Computed values

With DFT (PBEsol), we obtain for Si2CGe (#8) (+1% biaxial strain in the (010) plane) (remark: doubtful: the k-mesh, or the interpolation on it, may be too coarse) a DOS within ~0.2 eV of E_F of 0.148 states/eV per atom.
Calculations on ZrMoN2 (P-6m2) with DFT (PBE) yield a DOS within ~0.2 eV of E_F of 0.513 states/eV per atom, a ⟨v_F⟩ of 2.518 10⁵ m/s, a ħω_p (directional average) of 3.222 eV, an unscreened plasma energy in the basal plane of 3.396 eV, a c-axis unscreened plasma energy of 2.844 eV and a mean ρ_0 × λ over crystal directions of 14.60 10⁻¹⁶ Ω m².
With DFT (PBEsol), we obtain for HfTi2NbN4 (P2/m) (at 4 GPa) a DOS within ~0.2 eV of E_F of 0.405 states/eV per atom.
Calculations on Cr2NbMoN4 (#156) (+1.5% biaxial strain in the (0001) plane) with DFT (PBE) yield a DOS within ~0.2 eV of E_F of 0.520 states/eV per atom.
With r2SCAN+rVV10, we obtain for NiAuIn (#194) a DOS within ~0.2 eV of E_F of 0.545 states/eV per atom.
With TPSS, we obtain for CoPd3Ni2Si3 (#119) a DOS within ~0.2 eV of E_F of 0.660 states/eV per atom.
With SCAN, we obtain for LaIrSi3 (I4mm) a DOS within ~0.2 eV of E_F of 0.302 states/eV per atom.
With DFT (PBE), we obtain for CaCu2Si2 (#139) a DOS within ~0.2 eV of E_F of 0.298 states/eV per atom.
With r2SCAN meta-GGA, we obtain for calcite-type titanium(III) borate (#167) a DOS within ~0.2 eV of E_F of 0.587 states/eV per atom, a DOS spin polarization near E_F of 100 % and a maximum local spin moment of 0.920 μB.
With DFT (PBE), we obtain for Au3Zn (#221) a DOS within ~0.2 eV of E_F of 0.325 states/eV per atom and a ⟨v_F⟩ of 10.02 10⁵ m/s.
Calculations on Ag2NiGeO4 (Pmm2) with PBE+U yield a DOS within ~0.2 eV of E_F of 0.244 states/eV per atom, a DOS spin polarization near E_F of 39.83 % and a maximum local spin moment of 1.531 μB.
With DFT (PBEsol), we obtain for ReCoCuPb (#216) (on the lattice of MnCoCuPb) a DOS within ~0.2 eV of E_F of 0.908 states/eV per atom, a ⟨v_F⟩ of 2.378 10⁵ m/s, a DOS spin polarization near E_F of -21.14 % and a maximum local spin moment of 1.103 μB.
Calculations on cerium(III) nitride (#225) with TPSS yield a DOS within ~0.2 eV of E_F of 1.200 states/eV per atom and a ⟨v_F⟩ of 2.334 10⁵ m/s.
With PW91, we obtain for a nanosheet of Ca2FeO3Cl a DOS within ~0.2 eV of E_F of 0.296 states/eV per atom, a DOS spin polarization near E_F of -70.58 % and a maximum local spin moment of 3.551 μB.
With DFT (PBEsol), we obtain for WReTe4 (P-6m2) a DOS within ~0.2 eV of E_F of 0.592 states/eV per atom and a maximum local spin moment of 0.000 μB.
With DFT (PBE), we obtain for SrCd (#221) a DOS within ~0.2 eV of E_F of 0.734 states/eV per atom and a ⟨v_F⟩ of 5.684 10⁵ m/s.
Calculations on A15 V3Co (on the lattice of V3Rh) with DFT (PBE) (remark: doubtful) yield a DOS within ~0.2 eV of E_F of 0.861 states/eV per atom.
With DFT (PBEsol), we obtain for a nanosheet of ZnGeSe3 a DOS within ~0.2 eV of E_F of 0.322 states/eV per atom.
Calculations on ordered MnP0.5As0.5 (#187) with RPBE yield a DOS within ~0.2 eV of E_F of 0.640 states/eV per atom, a ⟨v_F⟩ of 3.306 10⁵ m/s, a DOS spin polarization near E_F of -32.13 % and a maximum local spin moment of 2.773 μB.
With PBE+D3(BJ), we obtain for Fe4SeTe3 (P4mm) a DOS within ~0.2 eV of E_F of 0.665 states/eV per atom, a DOS spin polarization near E_F of 20.35 % and a maximum local spin moment of 2.013 μB.
Calculations on CoNiB2 (#38) (+3% biaxial strain in the (001) plane) with BLYP yield a DOS within ~0.2 eV of E_F of 0.537 states/eV per atom and a ⟨v_F⟩ of 3.151 10⁵ m/s.
Calculations on ordered Sr0.5Ca0.5TaO3 (#44) (-1.2% biaxial strain in the (001) plane) with r2SCAN meta-GGA yield a DOS within ~0.2 eV of E_F of 0.273 states/eV per atom, a strain energy E_s of 3.517 meV/atom and a mean biaxial stress (tension positive) of -3.428 GPa.
With AM05, we obtain for trizinc diarsenide (#224) (on the lattice of Zn3P2) a DOS within ~0.2 eV of E_F of 0.138 states/eV per atom.
Calculations on FePt2Ni (#123) (+1.5% shear strain between [100] and [001]) with optB86b-vdW yield a DOS within ~0.2 eV of E_F of 0.903 states/eV per atom, a ⟨v_F⟩ of 3.383 10⁵ m/s, a DOS spin polarization near E_F of -54.09 %, a maximum local spin moment of 3.104 μB, a strain energy E_s of 1.116 meV/atom and a shearing stress of 1.771 GPa.
With PW91, we obtain for FeCo3 (#123) (+2% biaxial strain in the (100) plane, other dimensions held) a DOS within ~0.2 eV of E_F of 1.085 states/eV per atom, a ⟨v_F⟩ of 3.014 10⁵ m/s, a DOS spin polarization near E_F of -69.46 % and a maximum local spin moment of 2.676 μB.
Calculations on Sb2RuCoO6 (#99) (at 2 GPa) with LDA+U yield a DOS within ~0.2 eV of E_F of 0.518 states/eV per atom, a DOS spin polarization near E_F of -53.96 % and a maximum local spin moment of 2.777 μB.
With DFT (PBE), we obtain for ZrMoCN (#164) a DOS within ~0.2 eV of E_F of 0.576 states/eV per atom.
With DFT-LDA, we obtain for TaWSSe3 (#156) (+2.25% biaxial strain in the (0001) plane) a DOS within ~0.2 eV of E_F of 0.444 states/eV per atom.
With DFT (PBE), we obtain for CsCl-type nickel monoaluminide (on the lattice of RuAl) a DOS within ~0.2 eV of E_F of 0.474 states/eV per atom, a ⟨v_F⟩ of 6.836 10⁵ m/s, a maximum local spin moment of 0.000 μB, a ħω_p (directional average) of 6.697 eV and a mean ρ_0 × λ over crystal directions of 7.880 10⁻¹⁶ Ω m².
Calculations on NiSi (Pnma) (on the lattice of PdSi) with DFT (PBE) yield a DOS within ~0.2 eV of E_F of 0.378 states/eV per atom.
With DFT (PBEsol), we obtain for Mg2CdWTe6 (#87) a DOS within ~0.2 eV of E_F of 0.690 states/eV per atom and a total-energy difference E − E_Imm2 of 110.6 meV/atom.
With DFT (PBEsol), we obtain for CaCdPb (#189) a DOS within ~0.2 eV of E_F of 0.205 states/eV per atom.